Calculated properties

Compound  Space group  Theory  Mean distance from the Ta site to its 10 nearest neighbours [Å]
TaGeSi  C2/m  DFT (r2SCAN)  2.734